Q: What does AM05 give for FeCoNi2 intermetallic [P-3m1, no. 164]?
A: The formation energy is 0.0 eV atom⁻¹.

Q: What does DFT-LDA give for CoAuNi2Si4 (cobalt gold nickel silicide) [Pm, no. 6] (remark: doubtful: it includes the strain energy of another functional's geometry)?
A: The formation energy is -0.4 eV atom⁻¹.

Task: estimate the MACE-MPA-0 (machine-learned potential) result for Sr2ZrSnO6 [P4/mmm].
Answer: formation energy -2.9 eV atom⁻¹

Q: What does MACE-MPA-0 (machine-learned potential) give for CrZrHfN3 (chromium zirconium hafnium nitride) [I4mm, no. 107]?
A: The formation energy is -1.3 eV atom⁻¹.

Q: What does DFT-LDA give for In2GaAs3 (indium gallium arsenide) [Imm2, no. 44]?
A: The formation energy is -0.2 eV atom⁻¹.

Task: estimate the PET-OMat-S (machine-learned potential) result for WSiC2 [P3m1] (P3m1 order with 38% unlike pairs).
Answer: formation energy 0.3 eV atom⁻¹

Q: What does SevenNet-l3i5 (machine-learned potential) give for LiAgGa2 intermetallic [Fm-3m, no. 225]?
A: The formation energy is -0.2 eV atom⁻¹.

Q: What does MACE-MPA-0+D3(BJ) (machine-learned potential) give for wurtzite BeSe [P63mc]?
A: The formation energy is -0.8 eV atom⁻¹.

Task: estimate the DFT (PBE) result for Au3Ag5Sn8 intermetallic [Pm, no. 6] (remark: doubtful: it includes the strain energy of another functional's geometry).
Answer: formation energy 0.0 eV atom⁻¹

Task: estimate the PET-OMat-S (machine-learned potential) result for Re3Co3Pt2 [P-6m2].
Answer: formation energy 0.0 eV atom⁻¹

Task: estimate the DFT (PBEsol) result for 2H-silicon carbide (wurtzite starting geometry).
Answer: formation energy -0.3 eV atom⁻¹
When SiC (β, cubic, F-43m) is measured, the formation enthalpy is -65 kJ/mol, or -0.337 eV/atom (298 K).

Q: What does MACE-MPA-0 (machine-learned potential) give for ordered Sn0.3Ge0.3Si0.4 [Imm2, no. 44]?
A: The formation energy is 0.1 eV atom⁻¹.

Q: What does DFT (PBE) give for Pb2ZrTiO6 [I4mm] (remark: doubtful: it includes the strain energy of another functional's geometry)?
A: The formation energy is -2.4 eV atom⁻¹.

Q: What does DFT (PBEsol) give for InGa2P3 (indium gallium phosphide) [Imm2, no. 44] (remark: doubtful: it includes the strain energy of another functional's geometry)?
A: The formation energy is -0.3 eV atom⁻¹.

Q: What does PET-OMat-S (machine-learned potential) give for TiNbCN [R3m, no. 160]?
A: The formation energy is -1.1 eV atom⁻¹.

Q: What does RPBE give for ordered W0.5Mo0.5O2 [Pnc2, no. 30]?
A: The formation energy is -1.8 eV atom⁻¹.

Q: What does PBE+U give for Tl2CoF5 [Cmcm]?
A: The formation energy is -2.2 eV atom⁻¹.

Task: estimate the MACE-MPA-0 (machine-learned potential) result for Au4Co2Pd3Sb3 (gold cobalt palladium antimonide) [P3m1, no. 156].
Answer: formation energy 0.1 eV atom⁻¹

Task: estimate the DFT-LDA result for Ta2NbC3 (tantalum niobium carbide) [Immm, no. 71] (remark: doubtful: it includes the strain energy of another functional's geometry).
Answer: formation energy -0.6 eV atom⁻¹

Task: estimate the PET-OMAD-S (machine-learned potential) result for Zr3TiS5Se3 [P3m1, no. 156] (remark: doubtful: it includes the strain energy of another functional's geometry).
Answer: formation energy -1.4 eV atom⁻¹

Q: What does rev-vdW-DF2 give for GaYBN3 [Cmcm]?
A: The formation energy is -0.7 eV atom⁻¹.

Task: estimate the DFT (PBEsol) result for ordered W0.5Mo0.5Se3 [P21, no. 4].
Answer: formation energy 0.0 eV atom⁻¹

Q: What does PET-MAD-S 1.6 (machine-learned potential) give for Ga3Al2N2Sb3 [Imm2]?
A: The formation energy is -0.1 eV atom⁻¹.

Q: What does DFT (PBE) give for Cu6AlBi [Pmm2]?
A: The formation energy is 0.0 eV atom⁻¹.